Simulation summary

Compound & System & Theory & Wiberg bond index (WBI) between Al and Cl & Smallest WBI between Al and a coordinated water molecule & max. WBI(Al–OH2) \\
\hline
aqueous [AlCl(H2O)5]²⁺ & octahedral, singlet & ωB97M-V/SMD//B3LYP-D4 with no outer waters & 0.71 & 0.35 & 0.37 \\